With r²SCAN, we obtain for hafnium-site zirconium complexed with an oxygen-site vacancy in monoclinic hafnium(IV) oxide an association energy ((Zr_Hf-V_O)²⁺ formed from Zr_Hf⁰ + V_O²⁺, positive if bound) of 0.02 eV, an association energy ((Zr_Hf-V_O)⁺ formed from Zr_Hf⁰ + V_O⁺, positive if bound) of 0.09 eV, an association energy ((Zr_Hf-V_O)⁰ formed from Zr_Hf⁰ + V_O⁰, positive if bound) of 0.08 eV, an association energy ((Zr_Hf-V_O)⁻ formed from Zr_Hf⁰ + V_O⁻, positive if bound) of 0.24 eV and an association energy ((Zr_Hf-V_O)²⁻ formed from Zr_Hf⁻ + V_O⁻, positive if bound) of 0.22 eV.

Calculations on zirconium-site titanium complexed with an oxygen interstitial in monoclinic zirconium(IV) oxide with HSE06 yield an association energy ((Ti_Zr-Oᵢ)²⁺ formed from Ti_Zr⁰ + Oᵢ²⁺, positive if bound) of 0.40 eV, an association energy ((Ti_Zr-Oᵢ)⁺ formed from Ti_Zr⁰ + Oᵢ⁺, positive if bound) of 0.37 eV, an association energy ((Ti_Zr-Oᵢ)⁰ formed from Ti_Zr⁰ + Oᵢ⁰, positive if bound) of 0.04 eV and an association energy ((Ti_Zr-Oᵢ)²⁻ formed from Ti_Zr⁰ + Oᵢ²⁻, positive if bound) of 0.28 eV.